- elementary step CH3CH(CH3)CH3* + * → CH3C(CH3)CH3* + H* on NiAl(100) with Al termination: optB88-vdW//rev-vdW-DF2 (remark: not checked against measurements) reaction energy (each species adsorbed separately) -0.48 eV
- reaction hfac* + O* → CF3C(O)CC(CF3)O* + OH* on Rh(100), hfac: hexafluoroacetylacetonate: r²SCAN+rVV10//rev-vdW-DF2 (remark: not checked against measurements) reaction energy (each species adsorbed separately) -0.35 eV
- HCOOH(ads) → CHOH(ads) + O(ads) on Mo(321) at a CH2CHCH2 precoverage of 2.7 nm⁻², surface cell area 1.11 nm²: RPBE//rev-vdW-DF2 (remark: not checked against measurements) reaction energy (each species adsorbed separately) -0.93 eV
- elementary step CHCHCCHC* + * → CHCCHC* + CH* on Ir(100): RPBE//rev-vdW-DF2 (remark: not checked against measurements) reaction energy (each species adsorbed separately) -0.42 eV